Calculated properties

harmonic transition-state theory on RPBE//rev-vdW-DF2 run on cleavage of SiH3Cl* into SiH3* + Cl* on a tetragonal MoSi2(112) slab terminated by Si and pre-covered by 2.4 (CH3)3CN per nm², in-plane cell area 1.65 nm² (remark: the barrier may be too low, as DFT didn't follow the whole path) finished: log10 of the reverse rate constant in s⁻¹ at 300 °C, per site at unit coverages = -1.0, log10(sr) at 300 °C, with sr the reactive sticking coefficient without blocking by the layer = -18.3
harmonic transition-state theory on r2SCAN+rVV10//rev-vdW-DF2 run on the reaction N2H4* → 2 NH2* on Mo(110) precovered with 2.3 acac per nm², 1.75 nm² cell, acac: acetylacetonate (remark: the same calculation in rev-vdW-DF2 missed its lab check on clean surfaces' barriers; the layer rearranges into a lower form than its reference; the layer has a lower arrangement that the search missed) finished: log10 of the reverse rate constant in s⁻¹ at 300 °C, per site at unit coverages = -13.9
harmonic transition-state theory on RPBE//rev-vdW-DF2 run on formation of Ni(CH2CHCH)* and H* from Ni(CH2CHCH2)* on the Al/Ni-terminated NiAl(110) slab with Al(CH3) preadsorbed at a surface density of 6.4 nm⁻², in-plane cell area 0.94 nm² (remark: the layer rearranges into a higher form than its reference, and a lower one may exist; an adsorbed state may be short-lived) finished: log10 of the reverse rate constant in s⁻¹ at 300 °C, per site at unit coverages = 11.2
harmonic transition-state theory on r2SCAN+rVV10//rev-vdW-DF2 run on reaction IrO(EtCp)* → Ir(EtCp)* + O* on Ir(100) (remark: the same calculation in rev-vdW-DF2 missed its lab check on barriers) finished: log10 of the reverse rate constant in s⁻¹ at 300 °C, per site at unit coverages = 3.2
harmonic transition-state theory on optB88-vdW//rev-vdW-DF2 run on reaction HCOOH* → HCO* + OH* on Ru(0001) precovered with 1.3 chd per nm², 1.59 nm² cell, chd: 1,3-cyclohexadiene (remark: the same calculation in rev-vdW-DF2 missed its lab check on clean surfaces' barriers; an adsorbed state may be short-lived; the search may have missed a lower arrangement of the layer) finished: log10 of the reverse rate constant in s⁻¹ at 300 °C, per site at unit coverages = 5.8
harmonic transition-state theory on rev-vdW-DF2 run on the reaction Al(N(CH3)2)(EtCp)* → Al(N(CH3)2)* + (EtCp)* on Al/Ru-terminated RuAl(110) (remark: this method missed its lab check on barriers; the barrier may be far too high, as the top wasn't joined to the reactant; no saddle, as the path falls straight to the products) finished: log10 of the reverse rate constant in s⁻¹ at 300 °C, per site at unit coverages = 8.2
harmonic transition-state theory on r2SCAN+rVV10//rev-vdW-DF2 run on the reaction Rh(cyclo[CH2CH2CHCHCH2CHCHCH])(Cp)* → Rh(Cp)* + cyclo[CH2CH2CHCHCH2CHCHCH]* on Rh(100) (remark: the same calculation in rev-vdW-DF2 missed its lab check on barriers; close to its periodic image, so may depend on the cell's size; DFT didn't follow the whole path; an earlier saddle may be higher) finished: log10 of the reverse rate constant in s⁻¹ at 300 °C, per site at unit coverages = 4.1
harmonic transition-state theory on rev-vdW-DF2 run on I-transfer step SiIN(C(CH3)(NCH(CH3)2))(CH(CH3)2)* → SiN(C(CH3)(NCH(CH3)2))(CH(CH3)2)* + I* on the Ni/Si-terminated NiSi(010) surface (axes b < a < c) (remark: this method missed its lab check on barriers; the surface itself rearranges) finished: log10 of the reverse rate constant in s⁻¹ at 300 °C, per site at unit coverages = 6.1